Crystal; System; Functional; Remark; Bond length Zr-N [Å]; Shortest bond length Zr-Cl [Å]; Longest bond length Zr-Cl [Å]; Shortest bond length Zr-N (to the surface) [Å]; Longest bond length Zr-N (to the surface) [Å]; Height above the adsorbate-free surface's top heavy atom [Å]
β-Si3N4(0001) surface with 6.0 NH2 and 6.0 NH groups per nm²; "Zr atom (in Cl2H2NZr; bonded to N and 2 Cl, and to 4 N of the surface) of the adsorbed product of the step N-ZrCl3* + NH3 → N-ZrCl2(NH2)* + HCl (earlier: ZrCl4 binds at N-H and loses Cl as HCl), at a coverage of 0.67/nm²"; r2SCAN+rVV10; the product may have lower forms; 2.07; 2.52; 2.56; 2.16; 2.65; 0.7